Computed values

- Bi$_2$CsMg$_2$Rb (space group P4mm, tetragonal), neutral V$_{Bi}$ (site 1 of 2), 24-atom supercell, referenced to the pure elements: HSE06 (remark: doubtful: it includes the strain energy of another functional's geometry) formation energy 3.23 eV
- Al$_2$BiP (space group I$\bar{4}$2d, tetragonal), O$_{P}$, 1 out of 8: PBEsol substitution energy -1.47 eV
- AgGaZn (space group I4mm, tetragonal), In$_{Zn}$, 1 out of 9: r2SCAN (remark: doubtful) substitution energy 0.38 eV
- YSc4In3N8 (space group C2/m): BEEF-vdW calculated widest gap near the Fermi level 1.118 eV, calculated gap between filled and empty levels 1.118 eV